## beta-Si3N4 [P63/m], interstitial Ag, net spin 0 μB at charge -1 and 1 μB at charge -2
HISS results
remark: one charge is never the lowest (negative U); from an extrapolated curve; such values missed their lab check
ΔE_rel at q = -2, initial geometry q = -1: 2.64 eV

## m-HfO2, Sr substitutional on Hf (SrHf), spin-polarized, total moment 0 μB at charge state 0 and 1 μB at charge state -1, not the lowest-energy structure but a metastable one at charge state -1
r²SCAN results
remark: one charge is never the lowest (negative U); from an extrapolated curve; such values missed their lab check
ΔE_rel at q = 0, initial geometry q = -1: 3.28 eV

## Si, vanadium interstitial, total magnetization (μB): 3 for q = +2, 4 for q = +1
DD-r2SCAN results
remark: this level is far from its measurements; such values missed their lab check
ΔE_rel at q = +2, initial geometry q = +1: 0.02 eV
Huang-Rhys parameter for charge state +2, from the relaxed geometry of charge state +1: 0.58
effective phonon energy at charge +2, +2/+1 configuration coordinate: 32 meV
ΔE_rel at q = +1, initial geometry q = +2: 0.02 eV
Huang-Rhys parameter for charge state +1, from the relaxed geometry of charge state +2: 0.57
effective phonon energy at charge +1, +2/+1 configuration coordinate: 32 meV

## wurtzite GaN [P63mc], Li on Ga's site, net spin 2 μB at charge 0 and 1 μB at charge -1
HISS results
remark: such values missed their lab check
ΔE_rel at q = 0, initial geometry q = -1: 0.75 eV
Huang-Rhys parameter for charge state 0, from the relaxed geometry of charge state -1: 18
effective phonon energy at charge 0, 0/-1 configuration coordinate: 37 meV
ΔE_rel at q = -1, initial geometry q = 0: 0.87 eV
Huang-Rhys parameter for charge state -1, from the relaxed geometry of charge state 0: 18
effective phonon energy at charge -1, 0/-1 configuration coordinate: 43 meV

## InGaZnO4 [#10], interstitial O (O_i), ordered cation arrangement, net magnetization 1 μB (q = +1), 0 μB (q = 0)
r²SCAN results
remark: one charge would lose its carrier to a band; from an extrapolated curve; such values missed their lab check
ΔE_rel at q = +1, initial geometry q = 0: 0.83 eV
Huang-Rhys parameter for charge state +1, from the relaxed geometry of charge state 0: 29

## 4H-SiC [#186], Be substitutional on Si (BeSi), at a hexagonal (h) Si lattice site, total spin moment 2 μB in the 0 charge state and 1 μB in the -1 charge state
HSE results
remark: the spin is unsure; from an extrapolated curve; such values missed their lab check
ΔE_rel at q = 0, initial geometry q = -1: 0.31 eV
Huang-Rhys parameter for charge state 0, from the relaxed geometry of charge state -1: 5.5

## alpha-quartz SiO2 [P3221], vacancy of O, net spin 0 μB at charge 0 and 1 μB at charge -1
r²SCAN results
remark: the same atoms are lower as another defect; one charge would lose its carrier to a band; such values missed their lab check
ΔE_rel at q = 0, initial geometry q = -1: 1.89 eV
Huang-Rhys parameter for charge state 0, from the relaxed geometry of charge state -1: 61
effective phonon energy at charge 0, 0/-1 configuration coordinate: 27 meV
effective phonon energy at charge -1, 0/-1 configuration coordinate: 28 meV
luminescence band width at 0 K for capture of a hole by the defect with charge -1: 0.66 eV

## ordered Hf0.5Zr0.5O2 [#7], Pt substitutional on Hf (PtHf), total magnetization (μB): 0 for q = 0, 1 for q = -1
HISS results
remark: such values missed their lab check
ΔE_rel at q = 0, initial geometry q = -1: 1.73 eV
Huang-Rhys parameter for charge state 0, from the relaxed geometry of charge state -1: 43
effective phonon energy at charge 0, 0/-1 configuration coordinate: 36 meV
ΔE_rel at q = -1, initial geometry q = 0: 2.05 eV
Huang-Rhys parameter for charge state -1, from the relaxed geometry of charge state 0: 65
effective phonon energy at charge -1, 0/-1 configuration coordinate: 29 meV